Simulation summary

Formula, Symmetry, System, Theory, Computed band gap [eV]
(010) monoclinic PtCaSi surface, P2_1/c, slab thickness = 8.6 Å, PBEsol, 0.00
orthorhombic NiCoWTi, Pmmm, -, PBEsol, 0.00
SiGeC2, P-4m2, -, N12-SX, 2.26
SrZn, -, "(001) film, about 12 Å thick, with Cd for the outermost Zn", r2SCAN, 0.00